DFT results

* Mg and Ta co-doped wurtzite AlN (16.7% and 8.33% of cation sites, respectively), (0001) thin film, in-plane biaxial strain +3%, one Al₃₆Mg₈Ta₄N₄₈ quasirandom supercell, homogeneous ferroelectric switching along the path through the planar h-BN-like configuration: r2SCAN meta-GGA (remark: not checked against measurements) barrier height for polarization switching 130.7 meV per formula unit, energy offset of the reversed-polarization state from the starting state, without dopant migration 6.1 meV per formula unit, half the switched polarization along c 111.4 μC/cm²
* wurtzite AlN with Zn on 4.17% of the cation sites and V on 2.08% of the cation sites, stress-free, one quasi-random Al45Zn2VN48 cell, lowest unconstrained path found for polarization reversal in 48 formula units: HSE06 on r2SCAN+rVV10 geometries (remark: not checked against measurements) barrier height for polarization switching 87.1 meV per formula unit
* w-ZnO:Mg with Mg at 50% of cation sites, (0001) thin film, in-plane biaxial strain 0%, one Zn₂₄Mg₂₄O₄₈ quasirandom supercell, homogeneous ferroelectric switching along the path through the planar h-BN-like configuration: DFT-LDA (remark: not checked against measurements) barrier height for polarization switching 177.2 meV per formula unit, energy offset of the reversed-polarization state from the starting state, without dopant migration 0.0 meV per formula unit
* w-ZnO:Mg with Mg at 66.7% of cation sites, unstressed, one Mg₃₂Zn₁₆O₄₈ SQS, +P to −P along the lowest unconstrained path located, 48 f.u. switched: DFT-LDA (remark: not checked against measurements; the path passes a structure below both polar states; its saddle is one of uniform reversal) barrier height for polarization switching 15.6 meV per formula unit
* wurtzite GaN with Sc on 25% of the cation sites, (0001) film at +1% biaxial strain, one quasi-random Ga36Sc12N48 cell, lowest unconstrained path found for polarization reversal in 48 formula units: HSE06 on r2SCAN+rVV10 geometries (remark: not checked against measurements) barrier height for polarization switching 85.5 meV per formula unit
* vacancy-compensated Zn-doped Pca2₁ ZrO₂, Zn on 3.12% of cation sites and vacancies on 1.56% of O sites, unstressed, one Zr₃₁ZnO₆₃ SQS, +P to −P along the lowest unconstrained path located, 32 f.u. switched: HSE06 on r2SCAN+rVV10 geometries (remark: not checked against measurements) barrier height for polarization switching 24.9 meV per formula unit
* polar Pca2₁ ZrO₂ with cation-site Sc and anion-site F fractions of 3.12% and 1.56% respectively, zero pressure, single Zr₃₁ScO₆₃F SQS realization, uniform (no nucleation or domain walls) switching through the tetragonal phase: HSE06 on r2SCAN+rVV10 geometries (remark: not checked against measurements) barrier height for polarization switching 43.4 meV per formula unit
* wurtzite Al0.83Sc0.17N with In on 4.17% of the cation sites, stress-free, one quasi-random Al38Sc8In2N48 cell, lowest unconstrained path found for polarization reversal in 48 formula units: HSE06 on r2SCAN+rVV10 geometries (remark: not checked against measurements) barrier height for polarization switching 75.4 meV per formula unit
* polar orthorhombic (Pca21) ZrO2 with Sb on 12.5% of the cation sites and compensating vacancies on 3.12% of the O sites, stress-free, one quasi-random Zr28Sb4O62 cell, uniform polarization reversal with oxygen crossing the cation planes, through Pbcm: DFT (PBEsol) (remark: not checked against measurements) barrier height for polarization switching 155.0 meV per formula unit, energy offset of the reversed-polarization state from the starting state, without dopant migration 27.6 meV per formula unit, half the switched polarization along c 74.3 μC/cm²
* polar orthorhombic HfO₂ with Ce substituting for 6.25% of the cations, (111) epitaxial film, biaxial strain of +1%, alloy modelled by one Hf₃₀Ce₂O₆₄ SQS, spatially uniform switching by oxygen transit through the metal planes, via Pbcm: r2SCAN+rVV10 (remark: not checked against measurements) barrier height for polarization switching 172.3 meV per formula unit, energy offset of the reversed-polarization state from the starting state, without dopant migration -3.1 meV per formula unit, half the switched polarization along c 70.6 μC/cm², spontaneous polarization in the film thickness direction 40.7 μC/cm²
* w-GaN:Gd with Gd at 8.33% of cation sites, (0001) film under +1% biaxial strain, one quasirandom Ga₄₄Gd₄N₄₈ supercell, lowest of the unconstrained polarization-reversal paths found, 48 f.u. reversed: DFT (PBEsol) (remark: not checked against measurements) barrier height for polarization switching 89.6 meV per formula unit
* wurtzite Ga0.75Sc0.25N with Lu on 8.33% of the cation sites, stress-free, one quasi-random Ga32Sc12Lu4N48 cell, lowest unconstrained path found for polarization reversal in 48 formula units: r2SCAN+rVV10 (remark: not checked against measurements) barrier height for polarization switching 82.0 meV per formula unit